Relaxed structures from a DFT study of a single Al adatom on Al(111) with Mo in a quarter of its top layer

They can include metastable forms and reference structures, such as a clean host or a free molecule. Learned potentials proposed many of the starting structures, and made any amorphous part.

A clean slab (Al60Mo4, net moment 3.2 μB), relaxed in r2SCAN+rVV10 with the first 32 atoms held:
64
Lattice="11.284 0 0 5.642 9.7722 0 0 0 22.4" pbc="T T F"
Al 1.41 0.814 2
Al 4.231 0.814 2
Al 7.052 0.814 2
Al 9.873 0.814 2
Al 2.821 3.257 2
Al 5.642 3.257 2
Al 8.463 3.257 2
Al 11.284 3.257 2
Al 4.231 5.7 2
Al 7.052 5.7 2
Al 9.873 5.7 2
Al 12.694 5.7 2
Al 5.642 8.143 2
Al 8.463 8.143 2
Al 11.284 8.143 2
Al 14.105 8.143 2
Al 2.821 1.629 4.303
Al 5.642 1.629 4.303
Al 8.463 1.629 4.303
Al 11.284 1.629 4.303
Al 4.231 4.072 4.303
Al 7.052 4.072 4.303
Al 9.873 4.072 4.303
Al 12.694 4.072 4.303
Al 5.642 6.515 4.303
Al 8.463 6.515 4.303
Al 11.284 6.515 4.303
Al 14.105 6.515 4.303
Al 7.052 8.958 4.303
Al 9.873 8.958 4.303
Al 12.694 8.958 4.303
Al 15.515 8.958 4.303
Al 4.231 2.443 6.553
Al 9.873 2.443 6.553
Al 7.052 2.451 6.584
Al 12.694 2.451 6.584
Al 5.649 4.882 6.584
Al 8.456 4.882 6.584
Al 11.291 4.882 6.584
Al 14.098 4.882 6.584
Al 7.052 7.329 6.553
Al 9.873 7.337 6.584
Al 12.694 7.329 6.553
Al 15.515 7.337 6.584
Al 8.47 9.768 6.584
Al 11.277 9.768 6.584
Al 14.112 9.768 6.584
Al 16.919 9.768 6.584
Mo 1.41 0.814 8.643
Mo 7.052 0.814 8.643
Mo 4.231 5.7 8.643
Mo 9.873 5.7 8.643
Al 4.231 0.822 8.943
Al 9.873 0.822 8.943
Al 2.828 3.253 8.943
Al 5.635 3.253 8.943
Al 8.47 3.253 8.943
Al 11.277 3.253 8.943
Al 7.052 5.709 8.943
Al 12.694 5.709 8.943
Al 5.649 8.139 8.943
Al 8.456 8.139 8.943
Al 11.291 8.139 8.943
Al 14.098 8.139 8.943

A clean slab (Al60Mo4), relaxed in PBEsol with the first 32 atoms held:
64
Lattice="11.3542 0 0 5.6771 9.833 0 0 0 22.5393" pbc="T T F"
Al 1.419 0.819 2.012
Al 4.257 0.819 2.012
Al 7.096 0.819 2.012
Al 9.934 0.819 2.012
Al 2.838 3.278 2.012
Al 5.677 3.278 2.012
Al 8.515 3.278 2.012
Al 11.354 3.278 2.012
Al 4.257 5.736 2.012
Al 7.096 5.736 2.012
Al 9.934 5.736 2.012
Al 12.773 5.736 2.012
Al 5.677 8.194 2.012
Al 8.515 8.194 2.012
Al 11.354 8.194 2.012
Al 14.192 8.194 2.012
Al 2.838 1.639 4.33
Al 5.677 1.639 4.33
Al 8.515 1.639 4.33
Al 11.354 1.639 4.33
Al 4.257 4.097 4.33
Al 7.096 4.097 4.33
Al 9.934 4.097 4.33
Al 12.773 4.097 4.33
Al 5.677 6.555 4.33
Al 8.515 6.555 4.33
Al 11.354 6.555 4.33
Al 14.192 6.555 4.33
Al 7.096 9.014 4.33
Al 9.934 9.014 4.33
Al 12.773 9.014 4.33
Al 15.612 9.014 4.33
Al 4.257 2.458 6.577
Al 7.096 2.464 6.622
Al 9.934 2.458 6.577
Al 12.773 2.464 6.622
Al 5.682 4.914 6.622
Al 8.51 4.914 6.622
Al 11.359 4.914 6.622
Al 14.187 4.914 6.622
Al 7.096 7.375 6.577
Al 9.934 7.381 6.622
Al 12.773 7.375 6.577
Al 15.612 7.381 6.622
Al 8.52 9.83 6.622
Al 11.349 9.83 6.622
Al 14.197 9.83 6.622
Al 17.026 9.83 6.622
Mo 1.419 0.819 8.672
Mo 7.096 0.819 8.672
Mo 4.257 5.736 8.672
Mo 9.934 5.736 8.672
Al 4.257 0.833 8.975
Al 9.934 0.833 8.975
Al 2.85 3.271 8.975
Al 5.665 3.271 8.975
Al 8.527 3.271 8.975
Al 11.342 3.271 8.975
Al 7.096 5.75 8.975
Al 12.773 5.75 8.975
Al 5.689 8.187 8.975
Al 8.503 8.187 8.975
Al 11.366 8.187 8.975
Al 14.18 8.187 8.975

A clean slab (Al60Mo4), relaxed in RPBE with the first 32 atoms held:
64
Lattice="11.4993 0 0 5.7497 9.9587 0 0 0 22.8274" pbc="T T F"
Al 1.437 0.83 2.038
Al 4.312 0.83 2.038
Al 7.187 0.83 2.038
Al 10.062 0.83 2.038
Al 2.874 3.32 2.038
Al 5.749 3.32 2.038
Al 8.624 3.32 2.038
Al 11.499 3.32 2.038
Al 4.312 5.809 2.038
Al 7.187 5.809 2.038
Al 10.062 5.809 2.038
Al 12.936 5.809 2.038
Al 5.749 8.299 2.038
Al 8.624 8.299 2.038
Al 11.499 8.299 2.038
Al 14.374 8.299 2.038
Al 2.874 1.66 4.385
Al 5.749 1.66 4.385
Al 8.624 1.66 4.385
Al 11.499 1.66 4.385
Al 4.312 4.149 4.385
Al 7.187 4.149 4.385
Al 10.062 4.149 4.385
Al 12.936 4.149 4.385
Al 5.749 6.639 4.385
Al 8.624 6.639 4.385
Al 11.499 6.639 4.385
Al 14.374 6.639 4.385
Al 7.187 9.129 4.385
Al 10.062 9.129 4.385
Al 12.936 9.129 4.385
Al 15.811 9.129 4.385
Al 4.312 2.49 6.65
Al 10.062 2.49 6.65
Al 7.187 7.469 6.65
Al 12.936 7.469 6.65
Al 7.187 2.493 6.705
Al 12.936 2.493 6.705
Al 5.752 4.978 6.705
Al 8.621 4.978 6.705
Al 11.502 4.978 6.705
Al 14.371 4.978 6.705
Al 10.062 7.472 6.705
Al 15.811 7.472 6.705
Al 8.627 9.957 6.705
Al 11.496 9.957 6.705
Al 14.376 9.957 6.705
Al 17.246 9.957 6.705
Mo 1.437 0.83 8.79
Mo 7.187 0.83 8.79
Mo 4.312 5.809 8.79
Mo 10.062 5.809 8.79
Al 4.312 0.847 9.078
Al 10.062 0.847 9.078
Al 2.889 3.311 9.078
Al 5.735 3.311 9.078
Al 8.639 3.311 9.078
Al 11.484 3.311 9.078
Al 7.187 5.826 9.078
Al 12.936 5.826 9.078
Al 5.764 8.29 9.078
Al 8.609 8.29 9.078
Al 11.514 8.29 9.078
Al 14.359 8.29 9.078
